Calculated properties

With TASK on r2SCAN geometries, we obtain for SiGe (F-43m) with In on 1.56% of the Ge sites (3.7×10²⁰ cm⁻³) (ordered alloy, periodic array of neutral dopants, at the undoped r2SCAN lattice, no spin-orbit coupling) (remark: not checked against measurements) an energy of the conduction valley at L relative to the band edge (undoped host) of 0.541 eV and a change on doping in the energy of the conduction valley at L relative to the band edge of -0.005 eV.
Calculations on B-doped GaAs (F-43m, 6.25% of Ga sites substituted, 1.4×10²¹ cm⁻³) (periodic charge-neutral doping, pristine r2SCAN lattice constants, SOC not included) with HSE06 on r2SCAN geometries (remark: not checked against measurements) yield an energy of the conduction valley at L relative to the band edge (undoped host) of 0.414 eV and a change on doping in the energy of the conduction valley at L relative to the band edge of 0.041 eV.
Calculations on C-doped GaAs (F-43m, 6.25% of Ga sites substituted, 1.4×10²¹ cm⁻³) (periodic charge-neutral doping, pristine r2SCAN lattice constants, SOC not included) with r2SCAN (remark: not checked against measurements; its carriers are neither clearly free nor bound) yield an energy of the conduction valley at L relative to the band edge (undoped host) of 0.411 eV.
With LAK on r2SCAN geometries, we obtain for SiGe:In (F-43m, N_In = 7.3×10²⁰ cm⁻³, 3.12% of Ge sites) (atomically ordered alloy, neutral dopants on a regular lattice, r2SCAN cell of the dopant-free crystal, SOC off) (remark: not checked against measurements) an energy of the conduction valley at L relative to the band edge (undoped host) of 0.451 eV and a change on doping in the energy of the conduction valley at L relative to the band edge of 0.018 eV.